Relaxed structures from a DFT study of interstitial N at the perfect basal screw dislocation in GaN (P63mc)

They can include metastable forms and reference structures, such as a clean host or a free molecule. Learned potentials proposed many of the starting structures, and made any amorphous part.

The defect in the perfect supercell (Ga288N289, charge +1, net moment 2 μB), relaxed in r2SCAN:
577
Lattice="16.5425 -15.5511 0 16.5425 15.5511 0 0 0 12.7345" pbc="T T T"
N 3.68 -0.647 -0.001
N 14.71 9.728 0.003
N 18.381 12.315 0.003
Ga 28.418 -2.59 1.548
N 15.63 -13.581 1.583
Ga 17.471 -12.952 1.587
N 11.952 -11.001 1.587
N 17.467 -11.006 1.59
Ga 15.628 -10.368 1.591
Ga 21.141 -10.373 1.589
N 10.117 -8.416 1.589
N 15.629 -8.418 1.59
N 21.14 -8.421 1.59
Ga 11.955 -7.777 1.589
Ga 17.466 -7.779 1.59
Ga 22.976 -7.783 1.589
N 6.454 -5.832 1.586
N 11.957 -5.825 1.589
N 17.466 -5.828 1.59
N 22.976 -5.83 1.589
Ga 10.121 -5.187 1.588
Ga 15.629 -5.187 1.59
Ga 21.137 -5.191 1.589
Ga 26.643 -5.196 1.587
N 4.635 -3.244 1.566
N 10.12 -3.235 1.588
N 15.627 -3.234 1.59
N 21.134 -3.238 1.589
N 26.61 -3.242 1.576
Ga 6.466 -2.597 1.579
Ga 11.957 -2.596 1.589
Ga 17.463 -2.597 1.59
Ga 22.967 -2.599 1.588
N 0.918 -0.642 1.592
N 6.442 -0.644 1.588
N 11.953 -0.642 1.589
N 17.464 -0.644 1.59
N 22.975 -0.646 1.589
N 28.475 -0.637 1.582
Ga 4.608 -0.002 1.585
Ga 10.116 -0.005 1.589
Ga 15.627 -0.007 1.589
Ga 21.137 -0.009 1.588
Ga 26.635 0.004 1.583
Ga 32.177 0.035 1.562
N 4.599 1.948 1.589
N 10.113 1.948 1.589
N 15.626 1.948 1.589
N 21.142 1.944 1.587
N 26.651 1.953 1.588
Ga 6.439 2.587 1.589
Ga 11.951 2.584 1.588
Ga 17.466 2.577 1.587
Ga 22.979 2.585 1.588
Ga 28.485 2.604 1.582
N 6.436 4.539 1.59
N 11.949 4.539 1.587
N 17.467 4.53 1.584
N 22.985 4.537 1.588
Ga 10.11 5.176 1.589
Ga 15.631 5.165 1.584
Ga 21.149 5.171 1.586
Ga 26.655 5.184 1.589
N 10.11 7.131 1.589
N 15.634 7.122 1.582
N 21.155 7.125 1.583
Ga 11.944 7.765 1.585
Ga 17.472 7.759 1.588
Ga 22.992 7.766 1.587
N 11.948 9.722 1.589
N 17.467 9.722 1.595
Ga 15.63 10.358 1.596
Ga 21.164 10.353 1.581
N 15.616 12.324 1.598
Ga 17.472 12.96 1.595
Ga 14.506 13.085 2.959
N 29.316 -3.235 3.143
N 31.215 -0.572 3.139
N 18.471 12.295 3.138
N 18.384 -13.604 3.182
Ga 14.706 -12.961 3.183
N 14.709 -11.011 3.183
N 20.221 -11.013 3.182
Ga 12.871 -10.366 3.18
Ga 18.385 -10.37 3.183
N 12.874 -8.416 3.181
N 18.384 -8.42 3.182
N 23.896 -8.421 3.181
Ga 9.201 -7.778 3.18
Ga 14.711 -7.777 3.181
Ga 20.221 -7.781 3.182
N 9.204 -5.826 3.18
N 14.711 -5.826 3.181
N 20.221 -5.829 3.181
N 25.732 -5.829 3.181
Ga 7.369 -5.191 3.179
Ga 12.874 -5.187 3.181
Ga 18.383 -5.189 3.181
Ga 23.891 -5.192 3.181
N 7.369 -3.237 3.178
N 12.873 -3.234 3.181
N 18.381 -3.236 3.181
N 23.884 -3.239 3.181
Ga 3.759 -2.598 3.153
Ga 9.207 -2.597 3.18
Ga 14.71 -2.596 3.182
Ga 20.217 -2.599 3.181
Ga 25.713 -2.597 3.179
N 3.686 -0.647 3.18
N 9.198 -0.644 3.181
N 14.709 -0.642 3.182
N 20.221 -0.646 3.181
N 25.73 -0.644 3.179
Ga 1.851 0.005 3.171
Ga 7.363 -0.004 3.18
Ga 12.872 -0.005 3.181
Ga 18.383 -0.008 3.181
Ga 23.889 -0.005 3.18
Ga 29.365 0.043 3.174
N 7.356 1.948 3.181
N 12.87 1.95 3.181
N 18.386 1.946 3.181
N 23.897 1.947 3.18
N 29.399 1.976 3.181
Ga 3.683 2.589 3.182
Ga 9.195 2.586 3.181
Ga 14.708 2.583 3.181
Ga 20.227 2.576 3.18
Ga 25.731 2.592 3.18
N 9.193 4.54 3.181
N 14.709 4.542 3.181
N 20.234 4.528 3.18
N 25.74 4.542 3.181
Ga 7.354 5.177 3.181
Ga 12.864 5.167 3.181
Ga 18.397 5.15 3.17
Ga 23.902 5.177 3.18
N 12.862 7.124 3.18
N 18.409 7.1 3.159
N 23.906 7.13 3.18
Ga 14.697 7.726 3.161
Ga 9.189 7.767 3.181
Ga 20.245 7.755 3.176
N 14.703 9.699 3.177
N 20.254 9.71 3.175
Ga 18.423 10.331 3.173
Ga 12.86 10.357 3.181
N 15.626 -13.625 4.773
Ga 17.461 -12.964 4.773
N 11.95 -10.996 4.773
N 17.463 -11.015 4.773
Ga 15.627 -10.367 4.773
Ga 21.141 -10.373 4.773
N 10.117 -8.414 4.773
N 15.629 -8.418 4.773
N 21.14 -8.421 4.773
Ga 11.956 -7.778 4.773
Ga 17.466 -7.778 4.773
Ga 22.977 -7.783 4.773
N 6.454 -5.832 4.773
N 11.957 -5.826 4.773
N 17.466 -5.827 4.773
N 22.976 -5.83 4.773
Ga 10.121 -5.188 4.773
Ga 15.629 -5.187 4.773
Ga 21.137 -5.191 4.773
Ga 26.644 -5.19 4.773
N 4.624 -3.241 4.773
N 10.12 -3.235 4.773
N 15.627 -3.234 4.773
N 21.134 -3.238 4.773
N 26.631 -3.235 4.773
Ga 6.464 -2.598 4.773
Ga 11.957 -2.595 4.773
Ga 17.464 -2.597 4.773
Ga 22.968 -2.599 4.773
Ga 28.453 -2.585 4.773
N 0.925 -0.67 4.773
N 6.443 -0.646 4.773
N 11.953 -0.642 4.773
N 17.465 -0.644 4.773
N 22.976 -0.647 4.773
N 28.486 -0.633 4.773
Ga 4.61 -0.003 4.773
Ga 10.116 -0.005 4.773
Ga 15.627 -0.006 4.773
Ga 21.138 -0.01 4.773
Ga 26.637 0.001 4.773
Ga 32.152 -0.031 4.773
N 4.599 1.946 4.773
N 10.112 1.948 4.773
N 15.628 1.949 4.773
N 21.144 1.942 4.773
N 26.65 1.952 4.773
Ga 6.44 2.587 4.773
Ga 11.95 2.582 4.773
Ga 17.467 2.58 4.773
Ga 22.98 2.584 4.773
Ga 28.479 2.612 4.773
N 6.436 4.539 4.773
N 11.948 4.537 4.773
N 17.471 4.539 4.773
N 22.986 4.536 4.773
Ga 10.11 5.176 4.773
Ga 15.631 5.167 4.773
Ga 21.149 5.168 4.773
Ga 26.654 5.187 4.773
N 10.112 7.132 4.773
N 15.64 7.139 4.773
N 21.152 7.122 4.773
Ga 17.528 7.677 4.773
Ga 11.946 7.766 4.773
Ga 22.991 7.766 4.773
N 17.57 9.614 4.773
N 11.949 9.728 4.773
Ga 15.708 10.024 4.773
Ga 21.164 10.352 4.773
N 16.133 11.941 4.773
N 15.091 12.658 4.773
Ga 17.784 12.986 4.773
N 18.384 -13.604 6.364
Ga 14.706 -12.961 6.363
N 14.709 -11.011 6.363
N 20.221 -11.013 6.364
Ga 12.872 -10.366 6.366
Ga 18.385 -10.37 6.363
N 12.874 -8.416 6.365
N 18.384 -8.42 6.364
N 23.896 -8.421 6.365
Ga 9.201 -7.778 6.366
Ga 14.711 -7.777 6.365
Ga 20.221 -7.781 6.365
N 9.204 -5.826 6.366
N 14.711 -5.826 6.365
N 20.221 -5.829 6.365
N 25.732 -5.829 6.365
Ga 7.369 -5.191 6.367
Ga 12.874 -5.187 6.365
Ga 18.383 -5.189 6.365
Ga 23.891 -5.192 6.365
N 7.369 -3.237 6.368
N 12.873 -3.234 6.365
N 18.381 -3.236 6.365
N 23.884 -3.239 6.365
N 29.317 -3.235 6.404
Ga 3.759 -2.598 6.394
Ga 9.207 -2.597 6.366
Ga 14.71 -2.596 6.365
Ga 20.217 -2.599 6.365
Ga 25.713 -2.597 6.367
N 3.686 -0.647 6.366
N 9.198 -0.644 6.365
N 14.709 -0.642 6.364
N 20.221 -0.646 6.365
N 25.73 -0.644 6.367
N 31.216 -0.572 6.407
Ga 1.851 0.005 6.375
Ga 7.363 -0.004 6.366
Ga 12.872 -0.005 6.365
Ga 18.383 -0.008 6.365
Ga 23.889 -0.005 6.366
Ga 29.365 0.043 6.373
N 7.356 1.948 6.365
N 12.87 1.95 6.365
N 18.386 1.946 6.365
N 23.897 1.947 6.366
N 29.399 1.977 6.365
Ga 3.683 2.589 6.364
Ga 9.195 2.586 6.365
Ga 14.708 2.583 6.365
Ga 20.227 2.576 6.366
Ga 25.731 2.592 6.366
N 9.193 4.54 6.365
N 14.709 4.542 6.365
N 20.234 4.528 6.367
N 25.74 4.542 6.365
Ga 7.354 5.177 6.365
Ga 12.864 5.167 6.365
Ga 18.397 5.15 6.376
Ga 23.902 5.177 6.366
N 12.862 7.124 6.366
N 18.409 7.1 6.387
N 23.906 7.13 6.366
Ga 14.698 7.726 6.385
Ga 9.189 7.767 6.365
Ga 20.245 7.755 6.37
N 14.704 9.699 6.369
N 20.255 9.71 6.371
Ga 18.423 10.331 6.374
Ga 12.859 10.357 6.365
N 18.471 12.295 6.409
Ga 14.506 13.085 6.587
N 15.616 12.324 7.948
N 15.63 -13.581 7.963
Ga 17.471 -12.952 7.959
N 11.952 -11.001 7.959
N 17.467 -11.006 7.956
Ga 15.628 -10.368 7.956
Ga 21.141 -10.373 7.957
N 10.117 -8.416 7.957
N 15.629 -8.418 7.956
N 21.14 -8.421 7.956
Ga 11.955 -7.777 7.957
Ga 17.466 -7.779 7.956
Ga 22.976 -7.783 7.957
N 6.454 -5.832 7.96
N 11.957 -5.825 7.957
N 17.466 -5.828 7.956
N 22.976 -5.83 7.957
Ga 10.121 -5.187 7.958
Ga 15.629 -5.187 7.956
Ga 21.137 -5.191 7.957
Ga 26.643 -5.196 7.959
N 4.635 -3.244 7.98
N 10.12 -3.235 7.958
N 15.627 -3.234 7.956
N 21.134 -3.238 7.957
N 26.611 -3.242 7.97
Ga 6.466 -2.597 7.967
Ga 11.957 -2.596 7.957
Ga 17.463 -2.597 7.956
Ga 22.967 -2.599 7.958
Ga 28.418 -2.59 7.998
N 0.918 -0.642 7.954
N 6.442 -0.644 7.958
N 11.953 -0.642 7.957
N 17.464 -0.644 7.957
N 22.975 -0.646 7.958
N 28.476 -0.638 7.965
Ga 4.608 -0.002 7.961
Ga 10.116 -0.005 7.957
Ga 15.627 -0.007 7.957
Ga 21.137 -0.009 7.958
Ga 26.635 0.004 7.963
Ga 32.177 0.035 7.984
N 4.599 1.948 7.957
N 10.113 1.948 7.957
N 15.626 1.948 7.957
N 21.142 1.944 7.959
N 26.651 1.953 7.958
Ga 6.439 2.587 7.957
Ga 11.951 2.584 7.958
Ga 17.466 2.577 7.96
Ga 22.979 2.585 7.958
Ga 28.485 2.604 7.964
N 6.436 4.539 7.957
N 11.949 4.539 7.959
N 17.467 4.53 7.962
N 22.985 4.537 7.958
Ga 10.11 5.176 7.957
Ga 15.631 5.165 7.962
Ga 21.149 5.171 7.96
Ga 26.655 5.184 7.958
N 10.11 7.131 7.957
N 15.634 7.122 7.965
N 21.155 7.125 7.963
Ga 11.944 7.765 7.961
Ga 17.472 7.759 7.958
Ga 22.992 7.766 7.96
N 11.948 9.722 7.957
N 17.467 9.722 7.951
Ga 15.63 10.358 7.95
Ga 21.164 10.353 7.965
Ga 17.472 12.96 7.951
N 18.385 -13.604 9.548
N 14.708 -11.002 9.55
N 20.222 -11.013 9.549
Ga 18.386 -10.368 9.549
N 12.873 -8.414 9.549
N 18.384 -8.418 9.549
N 23.895 -8.422 9.549
Ga 14.711 -7.777 9.548
Ga 20.221 -7.781 9.548
N 14.712 -5.825 9.548
N 20.22 -5.829 9.548
Ga 12.876 -5.186 9.548
Ga 18.383 -5.189 9.548
Ga 23.89 -5.193 9.55
N 12.874 -3.234 9.548
N 18.38 -3.237 9.548
Ga 14.711 -2.596 9.548
Ga 20.215 -2.599 9.548
N 3.68 -0.647 9.547
N 9.198 -0.643 9.549
N 14.709 -0.643 9.549
N 20.219 -0.646 9.549
Ga 12.872 -0.005 9.549
Ga 18.382 -0.009 9.549
N 7.356 1.948 9.549
N 12.87 1.948 9.549
N 23.897 1.948 9.55
N 29.412 1.953 9.548
Ga 3.682 2.588 9.55
Ga 9.194 2.586 9.549
Ga 14.708 2.583 9.55
Ga 20.222 2.583 9.549
N 9.193 4.539 9.549
N 20.225 4.537 9.549
N 25.739 4.542 9.55
Ga 7.354 5.176 9.549
Ga 12.87 5.176 9.549
N 12.871 7.132 9.549
Ga 20.23 7.765 9.55
N 14.71 9.728 9.543
N 20.226 9.721 9.548
Ga 12.866 10.36 9.549
Ga 18.39 10.358 9.549
N 18.382 12.315 9.544
Ga 14.705 -12.948 9.553
Ga 12.871 -10.363 9.55
Ga 9.201 -7.779 9.55
N 9.204 -5.827 9.55
N 25.731 -5.832 9.551
Ga 7.369 -5.191 9.552
N 7.372 -3.238 9.556
N 23.879 -3.24 9.553
N 29.405 -3.232 9.55
Ga 3.687 -2.6 9.551
Ga 9.207 -2.596 9.552
Ga 25.705 -2.596 9.56
N 25.726 -0.644 9.553
N 31.246 -0.642 9.553
Ga 1.847 -0.003 9.551
Ga 7.362 -0.004 9.55
Ga 23.887 -0.004 9.551
Ga 29.404 0.004 9.552
N 18.385 1.945 9.55
Ga 25.732 2.591 9.551
N 14.707 4.538 9.551
Ga 18.388 5.173 9.55
Ga 23.902 5.178 9.55
N 18.389 7.13 9.55
N 23.907 7.13 9.551
Ga 9.189 7.766 9.55
Ga 14.708 7.768 9.551
Ga 14.702 12.958 9.574
N 15.626 -13.599 11.14
Ga 17.466 -12.96 11.14
N 11.953 -11.008 11.14
N 17.466 -11.01 11.14
Ga 15.63 -10.364 11.14
Ga 21.141 -10.373 11.14
N 10.12 -8.418 11.14
N 15.629 -8.415 11.14
N 21.139 -8.421 11.14
Ga 11.956 -7.775 11.14
Ga 17.467 -7.777 11.14
Ga 22.975 -7.784 11.14
N 6.442 -5.829 11.14
N 11.959 -5.824 11.14
N 17.466 -5.826 11.14
N 22.974 -5.832 11.14
Ga 10.123 -5.187 11.14
Ga 15.629 -5.187 11.14
Ga 21.136 -5.191 11.14
Ga 26.648 -5.192 11.14
N 4.602 -3.239 11.14
N 10.124 -3.235 11.14
N 15.627 -3.235 11.14
N 21.128 -3.239 11.14
N 26.645 -3.237 11.14
Ga 6.445 -2.599 11.14
Ga 11.96 -2.595 11.14
Ga 17.463 -2.598 11.14
Ga 22.959 -2.598 11.14
Ga 28.478 -2.594 11.14
N 0.921 -0.644 11.14
N 6.438 -0.646 11.14
N 11.954 -0.642 11.14
N 17.464 -0.645 11.14
N 22.971 -0.646 11.14
N 28.487 -0.642 11.14
Ga 4.603 -0.006 11.14
Ga 10.117 -0.004 11.14
Ga 15.627 -0.007 11.14
Ga 21.134 -0.006 11.14
Ga 26.646 -0.001 11.14
Ga 32.17 0.004 11.14
N 4.599 1.945 11.14
N 10.113 1.949 11.14
N 15.628 1.947 11.14
N 21.14 1.947 11.14
N 26.655 1.95 11.14
Ga 6.438 2.586 11.14
Ga 11.951 2.586 11.14
Ga 17.465 2.584 11.14
Ga 22.976 2.586 11.14
Ga 28.49 2.594 11.14
N 6.435 4.538 11.14
N 11.951 4.541 11.14
N 17.466 4.539 11.14
N 22.982 4.539 11.14
Ga 10.112 5.176 11.14
Ga 15.628 5.176 11.14
Ga 21.145 5.176 11.14
Ga 26.658 5.182 11.14
N 10.113 7.13 11.14
N 15.629 7.134 11.14
N 21.147 7.13 11.14
Ga 11.948 7.768 11.14
Ga 17.47 7.766 11.14
Ga 22.986 7.768 11.14
N 11.95 9.724 11.14
N 17.468 9.723 11.14
Ga 15.63 10.353 11.14
Ga 21.149 10.358 11.14
N 15.632 12.31 11.14
Ga 17.473 12.955 11.14
N 18.385 -13.604 12.732
Ga 14.705 -12.948 12.727
N 14.708 -11.002 12.731
N 20.222 -11.013 12.732
Ga 12.871 -10.363 12.73
Ga 18.386 -10.368 12.731
N 12.873 -8.414 12.732
N 18.384 -8.418 12.732
N 23.895 -8.422 12.732
Ga 9.201 -7.779 12.731
Ga 14.711 -7.777 12.733
Ga 20.221 -7.781 12.732
N 9.204 -5.827 12.73
N 14.712 -5.825 12.733
N 20.22 -5.829 12.733
N 25.731 -5.832 12.73
Ga 7.369 -5.191 12.729
Ga 12.876 -5.186 12.732
Ga 18.383 -5.189 12.733
Ga 23.89 -5.193 12.731
N 7.372 -3.238 12.724
N 12.874 -3.234 12.733
N 18.38 -3.237 12.733
N 23.878 -3.24 12.728
N 29.405 -3.232 12.73
Ga 3.687 -2.6 12.73
Ga 9.207 -2.596 12.729
Ga 14.711 -2.596 12.732
Ga 20.215 -2.599 12.733
Ga 25.705 -2.596 12.721
N 9.198 -0.643 12.731
N 14.709 -0.643 12.732
N 20.219 -0.646 12.732
N 25.726 -0.644 12.728
N 31.246 -0.642 12.728
Ga 1.847 -0.003 12.73
Ga 7.362 -0.004 12.73
Ga 12.872 -0.005 12.732
Ga 18.382 -0.009 12.731
Ga 23.887 -0.004 12.73
Ga 29.404 0.004 12.729
N 7.356 1.948 12.732
N 12.87 1.948 12.732
N 18.385 1.945 12.73
N 23.897 1.948 12.731
N 29.412 1.953 12.732
Ga 3.682 2.588 12.731
Ga 9.194 2.586 12.732
Ga 14.708 2.583 12.731
Ga 20.222 2.583 12.732
Ga 25.732 2.591 12.73
N 9.193 4.539 12.732
N 14.707 4.538 12.73
N 20.225 4.537 12.731
N 25.739 4.542 12.731
Ga 7.354 5.176 12.732
Ga 12.87 5.176 12.731
Ga 18.388 5.173 12.73
Ga 23.902 5.178 12.731
N 12.871 7.132 12.732
N 18.389 7.13 12.731
N 23.907 7.13 12.729
Ga 9.189 7.766 12.73
Ga 14.708 7.768 12.73
Ga 20.23 7.765 12.731
N 20.226 9.721 12.732
Ga 12.866 10.36 12.732
Ga 18.39 10.359 12.732
Ga 14.702 12.958 12.707
